Computed values

Compound, Space group, Case, Functional, Mean separation ⟨d⟩ between rhodium and its 12 closest neighbors [Å]
orthorhombic PdRh intermetallic, Pmmm, 3/3 superlattice, PBE, 2.729